compound & case & theory & result \\
\hline
La-doped wurtzite GaN with La on 33.3% of cation sites & (0001) film, +1% epitaxial strain, one Ga₃₂La₁₆N₄₈ SQS supercell & r2SCAN+rVV10 & effective CN of Ga 3.9; average bond distance of Ga to its bonded neighbors 1.987 angstrom; effective CN of La 4.1; average bond distance of La to its bonded neighbors 2.381 angstrom; effective CN of N 3.2; average bond distance of N to its bonded neighbors 2.025 angstrom \\
wurtzite GaN with Sb on 25% of the cation sites & stress-free, one quasi-random Ga36Sb12N48 cell & r2SCAN+rVV10 & effective CN of Ga 4.0; average bond distance of Ga to its bonded neighbors 1.965 angstrom; effective CN of Sb 3.2; average bond distance of Sb to its bonded neighbors 2.130 angstrom; effective CN of N 3.7; average bond distance of N to its bonded neighbors 1.989 angstrom \\